At the r2SCAN level, chlorine interstitial in a-Ga₂O₃ (site average) (remark: a learned potential made the glass; not checked against measurements; a lower hop is often missed; one hop doesn't show how mobile it is) shows a smallest single-hop migration energy barrier for Cl at charge -1 of 1.77 eV.
At the r2SCAN-D4/SMD//B3LYP-D4 level, the aqueous cleavage of the In-As bond of In(OH)2(H2O)-AsH2 (a cluster model of InAs) by HF2⁻ (3 further explicit waters, etchant at 1 mol/L, a path on which the metal first binds the new group) (remark: this method missed its lab check; the vibrations don't confirm a saddle; includes the metal's uptake of water; the metal may hold too few waters) shows a relative Gibbs energy of TS4 (In-As bond breaking, 25 °C, separated reactants set to zero) of 14.2 kJ mol⁻¹.
At the HSE06 on r2SCAN geometries level, an O atom (bonded to 1 Ga and 2 Zn at 1.79 to 2.00 Å) in amorphous gallium zinc oxide with an atomic Ga:Zn ratio of 1:5 (defect-free, melt-quenched sample 4) (remark: such values missed their lab check; a learned potential made the glass) shows a ¹⁷O C_Q of 5.36 MHz.
According to r2SCAN, Sn diffusion via vacancies in IrAl (space group Pm3̄m) (initial configuration Sn on Ir site plus V(Ir), ground-state pair has Sn shifted to the Al site) has a Bader atomic charge of tin in the transition-state configuration of 0.09 e, a Sn magnetic moment at the saddle point of 0 Bohr magnetons, a relaxation volume at the saddle point of 14.4 Å^3, a closest Sn-Ir contact in the saddle-point configuration of 2.67 Å and a closest Sn-Al contact in the saddle-point configuration of 2.67 Å.
At the rev-vdW-DF2 level, the reaction Ru(Me-amd)2* → Ru(Me-amd)* + Me-amd* on Al/Ru-terminated RuAl(110) (Me-amd: N,N'-dimethylacetamidinate) (remark: this method puts whole depositions too far uphill) shows an energy of reaction with all species adsorbed separately of 0.59 eV.
At the RPBE level, C on S's site next to a vacancy of S in 2H-WS2 (space group P63/mmc) (2H polytype, at the measured lattice, charge 0, C3v symmetry, local vibrational mode: the 2nd highest of 2) shows a harmonic wavenumber ν̃ of 564 cm-1.
According to BEEF-vdW on rev-vdW-DF2 geometries, an ordered monolayer of the thiol C11H22S (R-SH → RS* + ½ H2, R = undec-10-enyl) on clean Co(0001) (packing density 3.81 molecules/nm², 1 per supercell) (remark: not checked against measurements; uncertain by about 0.2 μB) has an adsorbate-induced shift in the spin moment of the FM slab of -0.5 μB per molecule.
At the PW6B95-D3(BJ)//ωB97X-D3(BJ) level, the gas-phase protolysis Cu(acac)2 + (CH3)3CNH2 → Cu((CH3)3CNH)(acac) + Hacac (Hacac: acetylacetone (enol), acac: acetylacetonate) (remark: the same calculation in ωB97M-V missed its lab check on transition metals' reaction enthalpies) shows a reaction enthalpy ΔHr (298 K) of 92.8 kJ mol⁻¹.
At the LAK on r2SCAN geometries level, a Ga atom (with a share of the trapped electrons; neighbours O at 1.89, 1.91 and 1.94 Å; nearest metal Ga at 2.72 Å; 1.71 Å from the defect) at an O vacancy (charge 0; the missing O was bonded to 2 Ga and 1 Zn; nearest metals Ga at 1.5 Å, Ga at 1.7 Å, Zn at 2.6 Å, Zn at 3.2 Å and Ga at 3.6 Å) in amorphous Ga-Zn oxide (Ga:Zn = 2:1) (remark: such values missed their lab check; a learned potential made the glass; the sign means little, as η is near 1) shows a ⁷¹Ga NMR quadrupolar coupling parameter C_Q of 17.2 MHz and an EFG asymmetry parameter η of 0.92.
According to BEEF-vdW on rev-vdW-DF2 geometries, an ordered monolayer of the thiol C10H5F17S (R-SH → RS* + H*, R = 1H,1H,2H,2H-perfluorodecyl, H* on a surface anion) on unfunctionalized AlN(101̄0) (packing density 2.59 molecules/nm², 2 per supercell) (remark: this kind of calculation missed its lab check; such changes were mostly too negative; a packing with broken molecules is lower, so the layer may not last) has a WF shift vs. uncoated substrate (flat-band vacuum-level step) of 0.04 eV.
According to r2SCAN, an O atom (bonded to 3 In at 2.05 to 2.14 Å) in a-In₂O₃ (defect-free, melt-quenched sample 6) (remark: such values missed their lab check; a learned potential made the glass) has a ¹⁷O C_Q of 4.12 MHz and an EFG asymmetry parameter η of 0.88.
According to PBEsol on HSE06 geometries, C on O's site next to Si on Hf's site in HfZrO4 (space group Pc) (polar orthorhombic phase, Hf and Zr in alternate (001) planes, charge -1, spin 1/2, on the O site with 2 Hf and 2 Zr at a mean 2.19 Å, about C1 symmetry, nucleus: O with 1 Si at 1.68 Å and 2 Zr at 2.07 to 2.27 Å, 2.64 Å from the atom with the most spin) (remark: this charge is never the stable one) has a ¹⁷O Fermi contact term of -11.2 MHz, a ¹⁷O dipolar hyperfine coupling T (A∥ = a_iso + 2T) of -5.52 MHz, a ¹⁷O quadrupolar coupling constant CQ of 2.75 MHz and a spin density integrated over the atom's Voronoi cell of 0.037 electrons.
At the r2SCAN level, the recoil ejection of Cl from the surface of monolayer MoS₂ with 2.9 Cl per nm² added (PKA: Cl with 2 Cl–Mo bonds to the surface, depth from topmost atom: 4.29 Å, direction: outward normal, cell: 1.40 nm², temperature: 0 K) shows a mean length of its Cl-Mo bonds to the surface before the kick of 2.46 Å, a net Bader charge of the kicked chlorine atom prior to recoil of -0.47 e and an avg. Bader charge (bonded Mo neighbors, pre-kick) of 1.21 e.
At the r2SCAN+rVV10 level, an MFM capacitor at V = 0 (film: Pca21 Hf₀.₅Zr₀.₅O₂ (001), both electrodes: W (110)) (8 cation planes thick, ordered alloy, bcc W strained to fit the film, abrupt single-domain model, polarization counted from cubic fluorite, with Hf in place of all the outermost cations at its top interface, polarized toward the top interface, at the interface that the polarization points toward) (remark: not checked against measurements) shows an areal density of O(film)–W(electrode) contacts of 8.8 per nm², a shortest distance from a film oxygen atom to an electrode tungsten atom of 2.03 Å, an interatomic distance averaged over O(film)···W(electrode) contacts of 2.10 Å, an areal density of Hf(film)–W(electrode) contacts of 30.3 per nm², a shortest distance from a film hafnium atom to an electrode tungsten atom of 2.82 Å and an interatomic distance averaged over Hf(film)···W(electrode) contacts of 3.27 Å.
At the r2SCAN level, zirconium trialuminide (ZrAl₃) (space group I4/mmm) (DO₂₃, (001) plane sheared in [110], with full relaxation of the other stresses) shows a length of the most stretched Al–Al bond at 17.5% shear strain of 3.195 Å, a length of the most stretched Al–Al bond at 19.2% shear strain of 3.244 Å, a length of the most stretched Al–Al bond at 21% shear strain of 3.299 Å and a length of the most stretched Al–Al bond at 24.5% shear strain of 3.462 Å.
According to r2SCAN on HSE06 geometries, Rh on Si's site in β-Si3N4 (space group P63/m) (charge 0, spin 1/2, about Cs symmetry, nucleus: N with 2 Si at 1.71 to 1.72 Å and 1 Rh at 1.84 Å, 1.84 Å from the atom with the most spin) (remark: in a test radical the isotropic part was over 25% off the all-electron value) has an isotropic hyperfine parameter A_iso of ¹⁴N of 16.4 MHz and a ¹⁴N dipolar HFCC A_dip (A∥ = A_iso + 2A_dip) of 6.49 MHz.